Computed values

compound; space group; case; functional; remark; result
Al6N2P3As; P3m1; under 8 GPa pressure; HSE06; -; computed band gap 0.3 eV
HgLi2SiS2Se2; Fmm2; -; B1WC; -; volume 22 Å³ per atom
Ag2CaGe2; I4/mmm; (001) plane strained biaxially by +3%; SCAN; -; density of states within about 0.2 eV of the Fermi level 0.293 states/eV per atom
Pd4Hf3Si4; Immm; -; MS-PBEl; doubtful: the average over energy may be far from the value at the Fermi level itself, and can even change the other way; density of states within about 0.4 eV of the Fermi level 0.311 states/eV per atom